According to r²SCAN, zirconium copper silver silicide (Zr₂Cu₃AgSi₄) [C222] has an average nearest-neighbor distance around Ag (CN = 8) of 2.567 Å.